Computed values

When silver diffusion via vacancies in V2AlC (vanadium aluminium carbide) in P63/mmc (on the Al sublattice, in a pair with one Al vacancy) is calculated with r2SCAN meta-GGA, the magnetic moment of Ag (at the transition state) is 0 μB, the relaxation volume (at the transition state) is 4.8 Å³, the shortest Ag-Al distance (at the transition state) is 2.68 Å and the shortest Ag-V distance (at the transition state) is 2.78 Å.